Calculated properties

| Crystal | Symmetry | Theory | Result |
|---|---|---|---|
| 3R-MoSeS | R3m | r2SCAN+rVV10 | average QTAIM atomic volume of Mo 13.1 Å³; average QTAIM atomic volume of Se 23.1 Å³; average QTAIM atomic volume of S 21.6 Å³ |
| Pd8In2Ga | Immm | r2SCAN meta-GGA | average QTAIM atomic volume of Pd 17.1 Å³; average QTAIM atomic volume of In 14.8 Å³; average QTAIM atomic volume of Ga 11.5 Å³ |
| La3NiZn3 | Imm2 | r2SCAN meta-GGA | average QTAIM atomic volume of La 26.2 Å³; average QTAIM atomic volume of Ni 19.9 Å³; average QTAIM atomic volume of Zn 24.2 Å³ |
| UNBr | P4/nmm | r2SCAN+rVV10 | average QTAIM atomic volume of U 18.7 Å³; average QTAIM atomic volume of N 12.0 Å³; average QTAIM atomic volume of Br 29.2 Å³ |
| In3RuY10 | P63/mmc | r2SCAN meta-GGA | average QTAIM atomic volume of Y 22.9 Å³; average QTAIM atomic volume of Ru 40.8 Å³; average QTAIM atomic volume of In 41.2 Å³ |
| IrCoTi2Sb2 | Pm | r2SCAN meta-GGA | average QTAIM atomic volume of Ti 10.8 Å³; average QTAIM atomic volume of Co 15.9 Å³; average QTAIM atomic volume of Ir 24.1 Å³; average QTAIM atomic volume of Sb 23.4 Å³ |
| Sn2PbRb2S4 | C2/m | r2SCAN+rVV10 | average QTAIM atomic volume of Rb 28.0 Å³; average QTAIM atomic volume of Pb 24.3 Å³; average QTAIM atomic volume of Sn 23.9 Å³; average QTAIM atomic volume of S 33.8 Å³ |
| CoO2F2 | P2/c | r2SCAN+U+rVV10 | average QTAIM atomic volume of Co 9.5 Å³; average QTAIM atomic volume of O 15.3 Å³; average QTAIM atomic volume of F 13.9 Å³ |
| In2Y | P6/mmm | r2SCAN meta-GGA | average QTAIM atomic volume of Y 18.6 Å³; average QTAIM atomic volume of In 28.4 Å³ |
| CoPO4 | I-4 | r2SCAN+U | average QTAIM atomic volume of Co 10.0 Å³; average QTAIM atomic volume of P 2.8 Å³; average QTAIM atomic volume of O 18.3 Å³ |
| PuNaKCl6 | P-31c | r2SCAN+U | average QTAIM atomic volume of K 22.5 Å³; average QTAIM atomic volume of Na 9.3 Å³; average QTAIM atomic volume of Pu 18.0 Å³; average QTAIM atomic volume of Cl 37.1 Å³ |
| ZnBiCa2O5 | Cmc21 | r2SCAN meta-GGA | average QTAIM atomic volume of Ca 12.0 Å³; average QTAIM atomic volume of Bi 16.0 Å³; average QTAIM atomic volume of Zn 11.1 Å³; average QTAIM atomic volume of O 14.6 Å³ |
| CsNiFe2Cl8 | C2/m | r2SCAN+U+rVV10 | average QTAIM atomic volume of Cs 38.0 Å³; average QTAIM atomic volume of Ni 10.1 Å³; average QTAIM atomic volume of Fe 12.2 Å³; average QTAIM atomic volume of Cl 30.1 Å³ |
| MgZr2Ir5B2 | P4/mbm | r2SCAN meta-GGA | average QTAIM atomic volume of Mg 4.8 Å³; average QTAIM atomic volume of Zr 12.0 Å³; average QTAIM atomic volume of Ir 19.4 Å³; average QTAIM atomic volume of B 6.6 Å³ |
| C16H20MnN2O18 | P-1 | r2SCAN+U+rVV10 | average QTAIM atomic volume of N 6.8 Å³; average QTAIM atomic volume of H 3.0 Å³; average QTAIM atomic volume of Mn 10.0 Å³; average QTAIM atomic volume of C 8.6 Å³; average QTAIM atomic volume of O 16.4 Å³ |
| Sr2Cu4InGa3 | P-4m2 | r2SCAN meta-GGA | average QTAIM atomic volume of Sr 18.6 Å³; average QTAIM atomic volume of Cu 18.5 Å³; average QTAIM atomic volume of In 23.2 Å³; average QTAIM atomic volume of Ga 20.4 Å³ |
| Mn3Mg8O11 | R-3m | r2SCAN+U | average QTAIM atomic volume of Mg 4.5 Å³; average QTAIM atomic volume of Mn 9.3 Å³; average QTAIM atomic volume of O 13.7 Å³ |
| SnNbHf | I4/mmm | r2SCAN meta-GGA | average QTAIM atomic volume of Hf 17.0 Å³; average QTAIM atomic volume of Nb 18.0 Å³; average QTAIM atomic volume of Sn 27.6 Å³ |
| Ni2AuSe4 | P-1 | r2SCAN meta-GGA | average QTAIM atomic volume of Ni 12.3 Å³; average QTAIM atomic volume of Au 25.1 Å³; average QTAIM atomic volume of Se 25.7 Å³ |
| Ni15Fe4Ti | P4/mmm | r2SCAN meta-GGA | average QTAIM atomic volume of Ti 8.8 Å³; average QTAIM atomic volume of Fe 10.1 Å³; average QTAIM atomic volume of Ni 11.3 Å³ |
| C2H12F4N2O2V | P21 | r2SCAN+U+rVV10 | average QTAIM atomic volume of N 12.8 Å³; average QTAIM atomic volume of H 3.2 Å³; average QTAIM atomic volume of V 7.1 Å³; average QTAIM atomic volume of C 7.9 Å³; average QTAIM atomic volume of O 17.5 Å³; average QTAIM atomic volume of F 14.7 Å³ |
| Al4MnBa | Pmma | r2SCAN meta-GGA | average QTAIM atomic volume of Ba 28.8 Å³; average QTAIM atomic volume of Mn 27.0 Å³; average QTAIM atomic volume of Al 18.6 Å³ |
| Ag5YbBa2S6 | C2/m | r2SCAN meta-GGA | average QTAIM atomic volume of Ag 19.9 Å³; average QTAIM atomic volume of Ba 26.0 Å³; average QTAIM atomic volume of Yb 15.1 Å³; average QTAIM atomic volume of S 26.3 Å³ |
| Zn5Bi | P6/mmm | r2SCAN meta-GGA | average QTAIM atomic volume of Zn 15.7 Å³; average QTAIM atomic volume of Bi 28.3 Å³ |
| BiTlCl4 | C2/c | r2SCAN+rVV10 | average QTAIM atomic volume of Tl 33.0 Å³; average QTAIM atomic volume of Bi 20.7 Å³; average QTAIM atomic volume of Cl 32.7 Å³ |
| Mn3V2Si | Cmmm | r2SCAN meta-GGA | average QTAIM atomic volume of V 11.5 Å³; average QTAIM atomic volume of Mn 13.4 Å³; average QTAIM atomic volume of Si 16.6 Å³ |
| HfZr2NiAu2Al3 | Amm2 | r2SCAN meta-GGA | average QTAIM atomic volume of Hf 14.4 Å³; average QTAIM atomic volume of Zr 14.4 Å³; average QTAIM atomic volume of Ni 24.9 Å³; average QTAIM atomic volume of Au 29.7 Å³; average QTAIM atomic volume of Al 10.0 Å³ |
| NbMnTe2 | Cmce | r2SCAN+rVV10 | average QTAIM atomic volume of Mn 12.6 Å³; average QTAIM atomic volume of Nb 16.4 Å³; average QTAIM atomic volume of Te 34.9 Å³ |
| Pd3Sr2AsP2 | Immm | r2SCAN meta-GGA | average QTAIM atomic volume of Sr 17.7 Å³; average QTAIM atomic volume of Pd 20.3 Å³; average QTAIM atomic volume of As 20.8 Å³; average QTAIM atomic volume of P 20.6 Å³ |
| C6H5Br3Se | C2/c | r2SCAN+rVV10 | average QTAIM atomic volume of C 12.1 Å³; average QTAIM atomic volume of H 6.6 Å³; average QTAIM atomic volume of Se 20.3 Å³; average QTAIM atomic volume of Br 34.4 Å³ |
| PtAgH2Cl8 | C2/m | r2SCAN+rVV10 | average QTAIM atomic volume of Ag 16.9 Å³; average QTAIM atomic volume of Pt 14.2 Å³; average QTAIM atomic volume of H 3.3 Å³; average QTAIM atomic volume of Cl 28.1 Å³ |
| NbGaBa4O8 | P21/c | r2SCAN meta-GGA | average QTAIM atomic volume of Ba 23.7 Å³; average QTAIM atomic volume of Ga 9.2 Å³; average QTAIM atomic volume of Nb 9.0 Å³; average QTAIM atomic volume of O 15.2 Å³ |